Computed values

r²SCAN on HSE06 geometries run on beta-silicon nitride, platinum replacing silicon, charge +1, spin 1/2, about Cs symmetry, nucleus: N with 2 Si at 1.76 Å and 1 Pt at 2.00 Å, 2.0 Å from the atom with the most spin (remark: in a test radical the isotropic part was over 25% off the all-electron value) finished: isotropic part of the nitrogen-14 hyperfine tensor = 5.29 MHz, nitrogen-14 anisotropic hyperfine parameter (A∥ − a)/2 = 5.81 MHz